HgPb2I3Cl (space group Cm) / MACE-MPA-0 (machine-learned potential) (remark: doubtful: the cell and its end members may not have kept one structure) / mixing energy relative to HgPb2Cl4 and HgPb2I4 in the C2/m structure 3.168 meV/atom